We ran r2SCAN meta-GGA on one impact of a neutral 25 eV F atom on bare Si(100)-p(2×2) surface with asymmetric dimers (incident along the normal, aimed at a point 0.1 Å from the highest Si atom, on a line that passes 0.10 Å from Si at the top and 1.82 Å from Si 1.4 Å below the top, slab at 0 K) (remark: not checked against measurements; the pseudopotentials make the closest collision's repulsion too low; the slab is thin for this impact; an atom too slow to escape was removed all the same; not converged with the k-mesh; one trajectory, not a mean) and found that its ΔE from the pre-impact slab and free projectile to the relaxed slab and everything that left it, at rest is 5.65 eV.